Relaxed structures from a DFT study of the reaction TiCl4 → TiCl3* + Cl* (dissociative adsorption) on bare Ir(111)

They can include metastable forms and reference structures, such as a clean host or a free molecule. Learned potentials proposed many of the starting structures, and made any amorphous part.

A slab (Cl4Ir64Ti), relaxed in r2SCAN+rVV10 with the first 32 atoms held:
69
Lattice="10.8437 0 0 -5.4218 9.3909 0 0 0 27.5" pbc="T T F"
Ir 0 1.565 6
Ir 2.711 1.565 6
Ir 5.422 1.565 6
Ir 8.133 1.565 6
Ir -1.355 3.913 6
Ir 1.355 3.913 6
Ir 4.066 3.913 6
Ir 6.777 3.913 6
Ir -2.711 6.261 6
Ir 0 6.261 6
Ir 2.711 6.261 6
Ir 5.422 6.261 6
Ir -4.066 8.608 6
Ir -1.355 8.608 6
Ir 1.355 8.608 6
Ir 4.066 8.608 6
Ir 1.355 0.783 8.213
Ir 4.066 0.783 8.213
Ir 6.777 0.783 8.213
Ir 9.488 0.783 8.213
Ir 0 3.13 8.213
Ir 2.711 3.13 8.213
Ir 5.422 3.13 8.213
Ir 8.133 3.13 8.213
Ir -1.356 5.478 8.213
Ir 1.355 5.478 8.213
Ir 4.066 5.478 8.213
Ir 6.777 5.478 8.213
Ir -2.711 7.826 8.213
Ir 0 7.826 8.213
Ir 2.711 7.826 8.213
Ir 5.422 7.826 8.213
Ir 2.705 0.01 10.384
Ir 5.419 0.008 10.385
Ir 4.057 2.35 10.367
Ir -1.355 2.352 10.381
Ir 1.355 2.363 10.402
Ir 6.771 2.354 10.38
Ir 0.018 4.691 10.415
Ir 2.709 4.701 10.447
Ir 5.412 4.702 10.398
Ir 8.123 4.696 10.386
Ir -1.357 7.043 10.379
Ir 1.359 7.039 10.394
Ir 4.063 7.025 10.443
Ir 6.76 7.035 10.405
Ir 2.71 9.388 10.38
Ir 5.417 9.388 10.383
Ir 1.338 8.64 12.548
Ir 2.728 1.539 12.551
Ir -0.018 1.553 12.553
Ir 5.422 1.568 12.56
Ir 8.132 1.569 12.561
Ir -1.372 3.914 12.557
Ir 4.096 3.871 12.641
Ir 6.797 3.89 12.556
Ir -2.689 6.267 12.554
Ir -0.034 6.28 12.551
Ir 5.456 6.276 12.643
Ir -4.058 8.629 12.558
Ir -1.357 8.609 12.563
Ir 4.072 8.652 12.555
Ir 1.324 3.894 12.651
Ir 2.685 6.321 12.656
Ti 3.657 4.584 14.862
Cl 1.424 3.639 15.046
Cl 5.597 6.038 15.04
Cl 2.462 6.659 15.035
Cl 4.5 3.129 16.3

A slab (Cl4Ir64Ti), relaxed in r2SCAN+rVV10 with the first 32 atoms held:
69
Lattice="10.8437 0 0 -5.4218 9.3909 0 0 0 27.5" pbc="T T F"
Ir 0 1.565 6
Ir 2.711 1.565 6
Ir 5.422 1.565 6
Ir 8.133 1.565 6
Ir -1.355 3.913 6
Ir 1.355 3.913 6
Ir 4.066 3.913 6
Ir 6.777 3.913 6
Ir -2.711 6.261 6
Ir 0 6.261 6
Ir 2.711 6.261 6
Ir 5.422 6.261 6
Ir -4.066 8.608 6
Ir -1.355 8.608 6
Ir 1.355 8.608 6
Ir 4.066 8.608 6
Ir 1.355 0.783 8.213
Ir 4.066 0.783 8.213
Ir 6.777 0.783 8.213
Ir 9.488 0.783 8.213
Ir 0 3.13 8.213
Ir 2.711 3.13 8.213
Ir 5.422 3.13 8.213
Ir 8.133 3.13 8.213
Ir -1.356 5.478 8.213
Ir 1.355 5.478 8.213
Ir 4.066 5.478 8.213
Ir 6.777 5.478 8.213
Ir -2.711 7.826 8.213
Ir 0 7.826 8.213
Ir 2.711 7.826 8.213
Ir 5.422 7.826 8.213
Ir -0.005 0.011 10.384
Ir 2.708 0.008 10.385
Ir -1.355 2.362 10.402
Ir 1.346 2.35 10.367
Ir 4.06 2.354 10.381
Ir 6.778 2.352 10.381
Ir -2.692 4.691 10.415
Ir -0.002 4.701 10.448
Ir 2.701 4.702 10.399
Ir 5.412 4.696 10.387
Ir -1.352 7.039 10.393
Ir 1.353 7.026 10.443
Ir 4.049 7.035 10.405
Ir 6.776 7.042 10.378
Ir -0.001 9.388 10.38
Ir 2.706 9.389 10.383
Ir -1.374 8.641 12.548
Ir 0.018 1.539 12.551
Ir 2.711 1.568 12.56
Ir 5.421 1.569 12.562
Ir 8.115 1.554 12.553
Ir 1.386 3.871 12.646
Ir 4.086 3.89 12.556
Ir 6.761 3.914 12.558
Ir -2.745 6.281 12.551
Ir 2.745 6.277 12.642
Ir 5.444 6.268 12.554
Ir -4.068 8.609 12.563
Ir 4.075 8.629 12.558
Ir 1.361 8.652 12.555
Ir -1.387 3.894 12.65
Ir -0.026 6.321 12.656
Ti 0.948 4.589 14.863
Cl -1.283 3.64 15.044
Cl 2.889 6.047 15.038
Cl -0.249 6.662 15.035
Cl 1.788 3.151 16.318

A slab (Cl4Ir64Ti), relaxed in r2SCAN+rVV10 with the first 32 atoms held:
69
Lattice="10.8437 0 0 -5.4218 9.3909 0 0 0 27.5" pbc="T T F"
Ir 0 1.565 6
Ir 2.711 1.565 6
Ir 5.422 1.565 6
Ir 8.133 1.565 6
Ir -1.355 3.913 6
Ir 1.355 3.913 6
Ir 4.066 3.913 6
Ir 6.777 3.913 6
Ir -2.711 6.261 6
Ir 0 6.261 6
Ir 2.711 6.261 6
Ir 5.422 6.261 6
Ir -4.066 8.608 6
Ir -1.355 8.608 6
Ir 1.355 8.608 6
Ir 4.066 8.608 6
Ir 1.355 0.783 8.213
Ir 4.066 0.783 8.213
Ir 6.777 0.783 8.213
Ir 9.488 0.783 8.213
Ir 0 3.13 8.213
Ir 2.711 3.13 8.213
Ir 5.422 3.13 8.213
Ir 8.133 3.13 8.213
Ir -1.356 5.478 8.213
Ir 1.355 5.478 8.213
Ir 4.066 5.478 8.213
Ir 6.777 5.478 8.213
Ir -2.711 7.826 8.213
Ir 0 7.826 8.213
Ir 2.711 7.826 8.213
Ir 5.422 7.826 8.213
Ir 0.003 0.009 10.385
Ir 2.714 0.013 10.406
Ir 5.416 0.006 10.386
Ir 8.129 0.003 10.381
Ir 1.359 2.343 10.391
Ir -1.356 2.35 10.381
Ir 6.767 2.352 10.385
Ir -2.708 4.695 10.392
Ir -0.008 4.703 10.383
Ir 2.698 4.692 10.395
Ir 5.403 4.689 10.407
Ir -4.061 7.043 10.378
Ir -1.331 7.03 10.424
Ir 1.353 7.041 10.392
Ir 4.056 7.036 10.387
Ir 4.047 2.366 10.453
Ir 2.736 6.302 12.545
Ir -0.031 1.543 12.559
Ir 2.719 1.525 12.64
Ir 5.452 1.557 12.568
Ir 8.131 1.563 12.562
Ir -1.384 3.907 12.562
Ir 1.315 3.89 12.61
Ir 6.786 3.91 12.564
Ir -2.717 6.26 12.567
Ir 0.011 6.264 12.643
Ir 5.448 6.283 12.553
Ir -4.075 8.586 12.554
Ir -1.345 8.602 12.559
Ir 1.362 8.637 12.553
Ir 4.069 8.611 12.56
Ir 4.09 3.944 12.653
Ti 1.587 3.731 14.883
Cl 2.526 1.477 15.04
Cl 0.699 6.068 15.004
Cl 3.868 4.412 15.102
Cl -0.234 3.041 15.983

A slab (Cl4Ir64Ti), relaxed in r2SCAN+rVV10 with the first 32 atoms held:
69
Lattice="10.8437 0 0 -5.4218 9.3909 0 0 0 27.5" pbc="T T F"
Ir 0 1.565 6
Ir 2.711 1.565 6
Ir 5.422 1.565 6
Ir 8.133 1.565 6
Ir -1.356 3.913 6
Ir 1.356 3.913 6
Ir 4.066 3.913 6
Ir 6.777 3.913 6
Ir -2.711 6.261 6
Ir 0 6.261 6
Ir 2.711 6.261 6
Ir 5.422 6.261 6
Ir -4.066 8.608 6
Ir -1.356 8.608 6
Ir 1.356 8.608 6
Ir 4.066 8.608 6
Ir 1.356 0.783 8.214
Ir 4.066 0.783 8.214
Ir 6.777 0.783 8.214
Ir 9.488 0.783 8.214
Ir 0 3.13 8.214
Ir 2.711 3.13 8.214
Ir 5.422 3.13 8.214
Ir 8.133 3.13 8.214
Ir -1.356 5.478 8.214
Ir 1.356 5.478 8.214
Ir 4.066 5.478 8.214
Ir 6.777 5.478 8.214
Ir -2.711 7.826 8.214
Ir 0 7.826 8.214
Ir 2.711 7.826 8.214
Ir 5.422 7.826 8.214
Ir 10.837 0.002 10.38
Ir 6.775 2.346 10.382
Ir -1.357 2.356 10.389
Ir 1.351 2.367 10.406
Ir 4.061 2.353 10.381
Ir -2.708 4.698 10.381
Ir 0.006 4.7 10.399
Ir 2.692 4.706 10.443
Ir 5.414 4.698 10.38
Ir -4.064 7.042 10.385
Ir 1.357 7.042 10.447
Ir 4.056 7.043 10.394
Ir -1.356 7.05 10.367
Ir -2.706 9.389 10.384
Ir 0.007 9.384 10.401
Ir 2.692 9.377 10.416
Ir 5.458 6.258 12.549
Ir -0.005 1.542 12.555
Ir 2.724 1.548 12.558
Ir 5.418 1.586 12.553
Ir 8.139 1.58 12.56
Ir -1.386 3.908 12.556
Ir 1.353 3.875 12.643
Ir 4.102 3.887 12.556
Ir 6.779 3.912 12.562
Ir -2.709 6.262 12.562
Ir -0.051 6.256 12.64
Ir -4.064 8.61 12.564
Ir -1.387 8.605 12.551
Ir 4.099 8.629 12.552
Ir 2.777 6.253 12.657
Ir 1.354 8.644 12.652
Ti 0.784 6.283 14.86
Cl 1.068 3.871 15.037
Cl 3.178 6.273 15.037
Cl 1.084 8.686 15.046
Cl -0.9 6.276 16.296

A slab (Cl4Ir64Ti), relaxed in r2SCAN+rVV10 with the first 32 atoms held:
69
Lattice="10.8437 0 0 -5.4218 9.3909 0 0 0 27.5" pbc="T T F"
Ir 0 1.565 6
Ir 2.711 1.565 6
Ir 5.422 1.565 6
Ir 8.133 1.565 6
Ir -1.355 3.913 6
Ir 1.355 3.913 6
Ir 4.066 3.913 6
Ir 6.777 3.913 6
Ir -2.711 6.261 6
Ir 0 6.261 6
Ir 2.711 6.261 6
Ir 5.422 6.261 6
Ir -4.066 8.608 6
Ir -1.355 8.608 6
Ir 1.355 8.608 6
Ir 4.066 8.608 6
Ir 1.355 0.783 8.213
Ir 4.066 0.783 8.213
Ir 6.777 0.783 8.213
Ir 9.488 0.783 8.213
Ir 0 3.13 8.213
Ir 2.711 3.13 8.213
Ir 5.422 3.13 8.213
Ir 8.133 3.13 8.213
Ir -1.356 5.478 8.213
Ir 1.355 5.478 8.213
Ir 4.066 5.478 8.213
Ir 6.777 5.478 8.213
Ir -2.711 7.826 8.213
Ir 0 7.826 8.213
Ir 2.711 7.826 8.213
Ir 5.422 7.826 8.213
Ir 2.716 0.011 10.444
Ir 10.841 0 10.378
Ir 4.062 2.345 10.382
Ir 6.776 2.348 10.377
Ir -1.356 2.356 10.38
Ir 1.353 2.354 10.385
Ir -2.71 4.709 10.395
Ir 0.009 4.69 10.409
Ir 2.704 4.697 10.385
Ir 5.398 4.688 10.415
Ir -4.054 7.043 10.403
Ir -1.362 7.048 10.436
Ir 1.344 7.047 10.376
Ir 4.056 7.044 10.383
Ir -0.009 9.383 10.397
Ir 2.7 9.386 10.38
Ir 5.462 1.576 12.545
Ir 6.774 3.889 12.55
Ir -0.036 1.545 12.556
Ir 2.694 1.546 12.576
Ir 8.135 1.565 12.561
Ir -1.359 3.882 12.559
Ir 1.319 3.934 12.583
Ir 4.102 3.94 12.589
Ir 0.036 6.247 12.644
Ir 2.71 6.294 12.557
Ir 5.403 6.276 12.555
Ir -4.106 8.616 12.56
Ir 1.387 8.617 12.559
Ir 4.067 8.612 12.564
Ir -2.757 6.235 12.668
Ir -1.352 8.654 12.674
Cl 2.703 3.128 14.493
Ti -0.845 6.725 14.781
Cl -2.971 5.932 15.127
Cl -1.148 8.975 15.128
Cl 0.493 5.907 16.33

A slab (Cl4Ir64Ti), relaxed in r2SCAN+rVV10 with the first 32 atoms held:
69
Lattice="10.8437 0 0 -5.4218 9.3909 0 0 0 27.5" pbc="T T F"
Ir 0 1.565 6
Ir 2.711 1.565 6
Ir 5.422 1.565 6
Ir 8.133 1.565 6
Ir -1.355 3.913 6
Ir 1.355 3.913 6
Ir 4.066 3.913 6
Ir 6.777 3.913 6
Ir -2.711 6.261 6
Ir 0 6.261 6
Ir 2.711 6.261 6
Ir 5.422 6.261 6
Ir -4.066 8.608 6
Ir -1.355 8.608 6
Ir 1.355 8.608 6
Ir 4.066 8.608 6
Ir 1.355 0.783 8.213
Ir 4.066 0.783 8.213
Ir 6.777 0.783 8.213
Ir 9.488 0.783 8.213
Ir 0 3.13 8.213
Ir 2.711 3.13 8.213
Ir 5.422 3.13 8.213
Ir 8.133 3.13 8.213
Ir -1.356 5.478 8.213
Ir 1.355 5.478 8.213
Ir 4.066 5.478 8.213
Ir 6.777 5.478 8.213
Ir -2.711 7.826 8.213
Ir 0 7.826 8.213
Ir 2.711 7.826 8.213
Ir 5.422 7.826 8.213
Ir 0.001 0.009 10.382
Ir 2.707 0.005 10.383
Ir 8.131 0.002 10.378
Ir -1.334 2.35 10.433
Ir 4.035 2.34 10.418
Ir 1.348 2.355 10.381
Ir 6.776 2.353 10.375
Ir -2.697 4.694 10.406
Ir -0.005 4.703 10.443
Ir 2.701 4.705 10.372
Ir 5.413 4.695 10.383
Ir -1.351 7.034 10.403
Ir 1.345 7.036 10.401
Ir 4.056 7.04 10.38
Ir -4.069 7.07 10.413
Ir -0.004 9.389 10.377
Ir -1.338 8.617 12.545
Ir 1.363 8.641 12.549
Ir 8.103 1.55 12.551
Ir -0.029 1.553 12.574
Ir 2.75 1.591 12.591
Ir 5.428 1.57 12.561
Ir 1.396 3.918 12.635
Ir 4.074 3.923 12.565
Ir 6.753 3.912 12.553
Ir -2.738 6.264 12.556
Ir 2.742 6.264 12.563
Ir 5.416 6.252 12.563
Ir -4.071 8.557 12.592
Ir 4.035 8.591 12.554
Ir -1.412 3.898 12.677
Ir 0 6.318 12.682
Cl 1.363 0.71 14.497
Ti 0.535 4.488 14.768
Cl -1.548 3.596 15.137
Cl 0.125 6.723 15.12
Cl 1.933 3.821 16.337

A slab (Cl4Ir64Ti), relaxed in r2SCAN+rVV10 with the first 32 atoms held:
69
Lattice="10.8437 0 0 -5.4218 9.3909 0 0 0 27.5" pbc="T T F"
Ir 0 1.565 6
Ir 2.711 1.565 6
Ir 5.422 1.565 6
Ir 8.133 1.565 6
Ir -1.355 3.913 6
Ir 1.355 3.913 6
Ir 4.066 3.913 6
Ir 6.777 3.913 6
Ir -2.711 6.261 6
Ir 0 6.261 6
Ir 2.711 6.261 6
Ir 5.422 6.261 6
Ir -4.066 8.608 6
Ir -1.355 8.608 6
Ir 1.355 8.608 6
Ir 4.066 8.608 6
Ir 1.355 0.783 8.213
Ir 4.066 0.783 8.213
Ir 6.777 0.783 8.213
Ir 9.488 0.783 8.213
Ir 0 3.13 8.213
Ir 2.711 3.13 8.213
Ir 5.422 3.13 8.213
Ir 8.133 3.13 8.213
Ir -1.356 5.478 8.213
Ir 1.355 5.478 8.213
Ir 4.066 5.478 8.213
Ir 6.777 5.478 8.213
Ir -2.711 7.826 8.213
Ir 0 7.826 8.213
Ir 2.711 7.826 8.213
Ir 5.422 7.826 8.213
Ir 2.713 0.021 10.412
Ir 10.839 0.002 10.379
Ir 4.062 2.347 10.377
Ir 6.777 2.347 10.377
Ir -1.355 2.355 10.385
Ir 1.353 2.356 10.382
Ir -2.707 4.7 10.378
Ir 0.027 4.69 10.412
Ir 2.707 4.709 10.41
Ir 5.394 4.687 10.413
Ir -4.063 7.041 10.383
Ir -1.35 7.05 10.37
Ir 1.359 7.05 10.442
Ir 4.055 7.048 10.399
Ir 0.002 9.387 10.394
Ir 2.696 9.379 10.411
Ir 5.447 1.582 12.539
Ir -0.027 1.549 12.555
Ir 2.711 1.512 12.585
Ir 8.144 1.588 12.557
Ir -1.371 3.918 12.565
Ir 1.311 3.906 12.589
Ir 4.126 3.917 12.579
Ir 6.797 3.918 12.56
Ir -0.051 6.25 12.644
Ir -2.709 6.258 12.561
Ir 5.456 6.269 12.554
Ir -4.073 8.6 12.562
Ir -1.386 8.598 12.551
Ir 4.095 8.629 12.556
Ir 2.759 6.266 12.678
Ir 1.358 8.665 12.667
Cl 2.715 3.011 14.488
Ti 0.87 6.715 14.777
Cl 3.089 6.202 15.113
Cl 1.027 8.977 15.128
Cl -0.329 5.738 16.343

A slab (Cl4Ir64Ti), relaxed in r2SCAN+rVV10 with the first 32 atoms held:
69
Lattice="10.8437 0 0 -5.4218 9.3909 0 0 0 27.5" pbc="T T F"
Ir 0 1.565 6
Ir 2.711 1.565 6
Ir 5.422 1.565 6
Ir 8.133 1.565 6
Ir -1.356 3.913 6
Ir 1.356 3.913 6
Ir 4.066 3.913 6
Ir 6.777 3.913 6
Ir -2.711 6.261 6
Ir 0 6.261 6
Ir 2.711 6.261 6
Ir 5.422 6.261 6
Ir -4.066 8.608 6
Ir -1.356 8.608 6
Ir 1.356 8.608 6
Ir 4.066 8.608 6
Ir 1.356 0.783 8.214
Ir 4.066 0.783 8.214
Ir 6.777 0.783 8.214
Ir 9.488 0.783 8.214
Ir 0 3.13 8.214
Ir 2.711 3.13 8.214
Ir 5.422 3.13 8.214
Ir 8.133 3.13 8.214
Ir -1.356 5.478 8.214
Ir 1.356 5.478 8.214
Ir 4.066 5.478 8.214
Ir 6.777 5.478 8.214
Ir -2.711 7.826 8.214
Ir 0 7.826 8.214
Ir 2.711 7.826 8.214
Ir 5.422 7.826 8.214
Ir -0.002 0.004 10.382
Ir -1.333 2.35 10.44
Ir 4.037 2.336 10.413
Ir 6.779 2.349 10.376
Ir 1.349 2.361 10.414
Ir -2.702 4.695 10.398
Ir -0.001 4.694 10.441
Ir 2.7 4.698 10.397
Ir 5.419 4.696 10.377
Ir -1.357 7.035 10.376
Ir 1.353 7.037 10.374
Ir 4.055 7.044 10.38
Ir -4.062 7.069 10.414
Ir -2.708 9.385 10.386
Ir -0.003 9.387 10.381
Ir 2.705 9.389 10.385
Ir 6.75 3.907 12.546
Ir 8.107 1.547 12.556
Ir -0.037 1.554 12.581
Ir 2.763 1.572 12.582
Ir 5.434 1.562 12.56
Ir 4.101 3.917 12.551
Ir 5.416 6.248 12.561
Ir -2.726 6.273 12.558
Ir 0 6.311 12.643
Ir 2.733 6.287 12.555
Ir -4.072 8.557 12.59
Ir -1.323 8.597 12.559
Ir 1.353 8.611 12.565
Ir 4.039 8.589 12.556
Ir -1.413 3.894 12.679
Ir 1.402 3.916 12.661
Cl 1.348 0.716 14.489
Ti -0.061 5.333 14.784
Cl -1.757 3.82 15.126
Cl 1.781 4.018 15.128
Cl -0.186 6.898 16.329
